Computed values

SevenNet-l3i5 (machine-learned potential) run on Sr2PbHfO6 [Fm-3m] finished: E_form = -2.5 eV per atom
PBEsol run on PtCoSi [F-43m] finished: E_form = -0.1 eV per atom
revPBE run on AlGaN2 [P3m1] finished: E_form = -0.9 eV per atom
PBE run on LaYScAlO6 [I-4] (remark: doubtful: it includes the strain energy of another functional's geometry) finished: E_form = -3.3 eV per atom
MACE-MPA-0 (machine-learned potential) run on Ca2InPO2 [I4/mmm] finished: E_form = -1.7 eV per atom
SCAN run on LaScF6 [P2/m] finished: E_form = -4.2 eV per atom
SevenNet-l3i5 (machine-learned potential) run on CoNiGeSi [Pmn21] finished: E_form = -0.4 eV per atom
PBEsol run on Pt2GeSi [P21/m] finished: E_form = -0.6 eV per atom
PBEsol run on BePr3PSe4 [P-43m] finished: E_form = -1.3 eV per atom
MACE-MPA-0 (machine-learned potential) run on FePt2Ni4 [R-3m] finished: E_form = 0.0 eV per atom
PBE+U run on LiTlMn4O10 [Pm] finished: E_form = -1.5 eV per atom
PET-OMAD-S (machine-learned potential) run on Au2Si [P63/mmc] (remark: doubtful: it relaxed to a cell whose proportions differ from the given one's by over 8%) finished: E_form = 0.1 eV per atom